Simulation summary

## Ge vacancy with added 3 H near the interface of pseudomorphic Si0.5Ge0.5 on Si(001), 3.5 Å deep in Si0.5Ge0.5, measured from interface 1
HISS results
remark: one site in one model; not checked against measurements
binding energy against dissociation into 3 free H atoms (positive = bound), with charge -1 conserved: 8.83 eV
dissociation energy into 3 free H atoms, Fermi level at midgap of Si0.5Ge0.5: 8.89 eV
binding energy relative to 3 free H atoms (positive if bound), Fermi level at the CBM of Si0.5Ge0.5: 8.52 eV

## Si vacancy with added 3 H near the interface of HfO2/SiO2 on Si0.75Ge0.25(001) strained to Si, distance into Si0.75Ge0.25 from interface 1: 3.1 Å (upper (001) face of Si0.75Ge0.25, SiO2 overlayer)
HISS results
remark: one site in one model; not checked against measurements
binding energy against dissociation into 3 free H atoms (positive = bound), with charge +1 conserved: 9.89 eV
binding energy against dissociation into 3 free H atoms (positive = bound), with charge 0 conserved: 9.93 eV
E_b(3 H), free-atom reference, positive if bound, E_F at E_V(Si0.75Ge0.25): 9.89 eV

## a Ga vacancy with added 3 H near the interface of SiO2 on the polar faces of GaN, 3.3 Å into the GaN from interface 1, the Ga face, (0001), of GaN against SiO2
HSE06 results
remark: one site in one model; not checked against measurements
binding energy against dissociation into 3 free H atoms (positive = bound), with charge 0 conserved: 14.06 eV
dissociation energy into 3 free H atoms, Fermi level at midgap of GaN: 13.55 eV
binding energy relative to 3 free H atoms (positive if bound), Fermi level at the CBM of GaN: 9.37 eV